First-principles data

When BaCaIr₂N₂ (space group P4̄m2) is calculated with DFT (r2SCAN), the EFG tensor eigenvalue V_zz for Ba is -14.7 ×10²¹ V/m², the Ba quadrupolar asymmetry parameter η_Q is 0.00, the abs(C_Q) for Ba is 83.9 MHz, the Ba NQR frequency ν_NQR (highest line) is 42.0 MHz, the EFG tensor eigenvalue V_zz for Ca is -0.34 ×10²¹ V/m² and the Ca quadrupolar asymmetry parameter η_Q is 0.00.